Calculated properties

Calculations on SiO₂ (silicon dioxide) [No. 122] with G₀W₀@r2SCAN, before the exciton yield a calculated G0W0 band gap without excitonic effects of 9.80 eV.
With G₀W₀@r2SCAN, before the exciton, we obtain for Li₄OCl₂ [No. 139] a calculated G0W0 band gap without excitonic effects of 8.16 eV.
With G₀W₀@r2SCAN, before the exciton, we obtain for MgAl(PO4)F2 [Pna21] a calculated G0W0 band gap without excitonic effects of 10.10 eV.
Calculations on LiBe4In4Al5Si6N20 [Pc] with G₀W₀@r2SCAN, before the exciton yield a calculated G0W0 band gap without excitonic effects of 4.95 eV.
Calculations on InGaS3 [Cmc21] with G₀W₀@r2SCAN, before the exciton yield a calculated G0W0 band gap without excitonic effects of 3.02 eV.
Calculations on β-lithium gallium oxide with G₀W₀@r2SCAN, before the exciton yield a calculated G0W0 band gap without excitonic effects of 6.26 eV.
With G₀W₀@r2SCAN, before the exciton, we obtain for BaPdO2 [Cmcm] a calculated G0W0 band gap without excitonic effects of 1.84 eV.
Calculations on Al₂MgTe₄ [No. 82] with G₀W₀@r2SCAN, before the exciton yield a calculated G0W0 band gap without excitonic effects of 3.55 eV.